r2SCAN+SOC predicts that CuFr2Cl5 (space group P4/mmm) has a magnetic moment of 0.15 μB/atom.

GGA-PBEsol gives ZnMn3Ca4 (space group Pmm2) (at a pressure of 4.5 GPa) a magnetic moment of 1.23 μB/atom.

r2SCAN meta-GGA predicts that TiNbO4 (space group I-4m2) has a magnetic moment of 0.11 μB/atom.

BEEF-vdW predicts that Ga2Co2Se5 (space group P-3m1) has a magnetic moment of 0.22 μB/atom.